Within r2SCAN, of the electrons alone, at long wavelengths, half-Heusler TiRhSb (space group F-43m, No. 216) is found to have a RI of 4.160 and a birefringence of 0.000.

Y2ZrO5 (space group P-1) was studied in LDA, of the electrons alone, at long wavelengths, where its RI equals 2.129 and its birefringence equals 0.067.

Within r2SCAN, of the electrons alone, Cs3AgO (space group P63/mmc) is found to have a RI of 2.181 and a birefringence of 0.085.

Within r2SCAN, of the electrons alone, at long wavelengths, RbTaO3 (space group Pm-3m) is found to have a RI of 2.272 and a birefringence of 0.000.

NaLiCrO4 (space group Imma) was studied in r2SCAN, of the electrons alone, where its RI equals 1.783 and its birefringence equals 0.065.

tetragonal ordered ZnTe0.5S0.5 (space group I-42d, No. 122) was studied in r2SCAN, of the electrons alone, at long wavelengths, where its RI equals 2.604 and its birefringence equals 0.019.

Within r2SCAN, of the electrons alone, at long wavelengths, cubic KScOsO6 (potassium scandium osmium oxide) (space group F-43m, No. 216) is found to have a RI of 2.485 and a birefringence of 0.000.

Within r2SCAN, of the electrons alone, at long wavelengths, orthorhombic Be2 K3 N5 (space group Aea2, No. 41) is found to have a RI of 1.849 and a birefringence of 0.233.